Calculated properties

acetone adsorbed on W(110), with half a layer of O in threefold hollows (2×1), coverage 0.88 per nm², intact
functional: r²SCAN+rVV10
shortest adsorbate–surface O–W distance: 2.19 angstrom
largest change in C-O bond length on adsorption: 0.050 angstrom
largest adsorption-induced change in C-C bond length: -0.033 angstrom

silicon (100) surface in the 2×1 reconstruction with one fluorine atom bonded to each dimer atom, surface Si atom (bonded to F and 2 Si, and to O of the adsorbate; 1.4 Å below the adsorbate-free surface's top heavy atom) beside reacted acetic acid (inserted into a surface Si-Si bond), coverage 0.85 per nm²
functional: PBEsol ΔSCF on r²SCAN+rVV10 geometries
remark: other products may be lower
Si 2p3/2 XPS peak position on a binding-energy scale zeroed at the adsorbate-free surface's vacuum level and calibrated with one measured line: 107.28 eV
Si 2p3/2 binding energy shift relative to the substrate peak: 1.65 eV

wurtzite GaN [P63mc], Na on Ga's site, charge -1, spin 1/2, about Cs symmetry
functional: r²SCAN on HSE06 geometries
spin population summed over all Ga atoms: -0.02 electrons
spin population summed over all N atoms: 1.00 electrons
spin population summed over all Na atoms: 0.02 electrons

gas-phase reaction CuCl(thf) → CuCl + THF, thf: tetrahydrofuran
functional: ωB97M-V//PBE0-D3(BJ)
remark: this method missed its lab check; unsure, as CCSD(T) disagrees
bond dissociation enthalpy, ΔH_298: 130.9 kJ mol⁻¹
Gibbs energy change on reaction at 298 K and 1 bar: 89 kJ mol⁻¹
Gibbs energy change on reaction at 500 K and 1 bar: 59 kJ mol⁻¹
Gibbs energy change on reaction at 700 K and 1 bar: 30 kJ mol⁻¹